DFT results

tetragonal (P42/nmc) Hf0.5Zr0.5O2 with Pr on 12.5% of the cation sites and compensating vacancies on 3.12% of the O sites (stress-free, one quasi-random Hf14Zr14Pr4O62 cell) was studied in PBEsol (remark: not checked against measurements; the tetragonal cell is distorted, and is tetragonal only on average), where its shortest edge of the pseudocubic cell equals 5.127 Å, its middle edge of the pseudocubic cell equals 5.130 Å and its longest edge of the pseudocubic cell equals 5.165 Å.

interfacial Mg in the Rh(111)/Si3N4(0001) coincidence interface (beta polymorph of Si3N4) (interfacial solute density of one atom per 1.56 nm², 25:3 surface cells in coincidence at 30°, Si3N4 side strained by 2% and 2%) was studied in r²SCAN (remark: not checked against measurements; an idealized interface, with no sites tried inside the Si3N4), where its segregation energy from a substitutional site in bulk Rh (negative if bound) (most stable site) equals -0.92 eV.

Within transition-state theory with Eckart tunneling on ωB97M-V//ωB97X-D3(BJ), the gas-phase reaction SiCl4 + PH3 → PH2SiCl3 + HCl (remark: this method missed its lab check on rates) is found to have a log10 of the reaction probability per collision (100 °C, high-pressure limit) of -29.2, a log10 of the reaction probability per collision (200 °C, high-pressure limit) of -23.8, a log10 of the reaction probability per collision (300 °C, high-pressure limit) of -20.2 and a log10 of the reaction probability per collision (400 °C, high-pressure limit) of -17.7.

CaO:Be (rock salt, 1 Be_Ca in 16 f.u.) (unstressed) was studied in PBEsol (remark: not checked against measurements), where its energy relative to 0.937 rock-salt CaO + 0.063 wurtzite BeO equals 115.9 meV per formula unit.